DFT results

PBEsol gives the band of the Si-O stretch of OH bonded to Si (mixed with the motion of the slab's own bonds; the lower in wavenumber of 2 such; 2 modes per cell) at the reacting site after the step O-H* + Si(nPr)(OMe)3 → O-Si(nPr)(OMe)2* + MeOH on α-cristobalite SiO2(101) with 4.9 single silanols per nm² (1.6 nm² cell) (remark: not checked against measurements; the product may have lower forms; rough, from few k-points) a total in-plane IR intensity per cell (both components added) of 120 km/mol.